TaN in P-62m, No. 189 by GGA-PBE → D(E) averaged from about 0.2 eV below to about 0.2 eV above E_F 0.095 states/eV per atom
LaB6 in Pm-3m, No. 221 by GGA-PBE → D(E) averaged from about 0.2 eV below to about 0.2 eV above E_F 0.134 states/eV per atom
L12 ScPt3 in Pm-3m, No. 221 by optB88-vdW → D(E) averaged from about 0.2 eV below to about 0.2 eV above E_F 0.707 states/eV per atom
RuVN2 in P-6m2, No. 187, in the unit cell of TaVN2 by r²SCAN → D(E) averaged from about 0.2 eV below to about 0.2 eV above E_F 0.796 states/eV per atom, average Fermi velocity 2.943 10⁵ m/s, polarization-averaged intraband plasma energy 4.719 eV, Drude plasma frequency for light polarized in the basal plane 4.528 eV, c-axis unscreened plasma energy 5.079 eV, mean ρ_0 × λ over crystal directions 7.651 10⁻¹⁶ Ω m²